Calculated properties

- Hf3ZrAu4In2 in Amm2: r²SCAN theoretical density 13.65 g/cm3, ⟨dNN⟩ 2.813 Å, length of lattice vector a 7.010 Å, cell parameter along the b axis 10.64 Å, lattice constant c 10.72 Å, average nearest-neighbor distance around Hf (CN = 14) 3.182 Å
- Bi3 K6 Na6 Sb1 in Cm: PBEsol theoretical density 3.209 g/cm3, ⟨dNN⟩ 3.357 Å, length of lattice vector a 23.49 Å, cell parameter along the b axis 5.599 Å, lattice constant c 9.685 Å, conventional unit-cell parameter β 114.3 °
- Ag2Ga2TeSe3 in Fmm2: r²SCAN theoretical density 5.708 g/cm3, ⟨dNN⟩ 2.515 Å, length of lattice vector a 7.993 Å, cell parameter along the b axis 8.192 Å, lattice constant c 12.79 Å, average nearest-neighbor distance around Te (CN = 4) 2.703 Å
- Ge2 S5 Se1 Te1 in Cm: r2SCAN+rVV10 theoretical density 4.290 g/cm3, ⟨dNN⟩ 2.447 Å, length of lattice vector a 15.58 Å, cell parameter along the b axis 3.564 Å, lattice constant c 7.369 Å, conventional unit-cell parameter β 104.3 °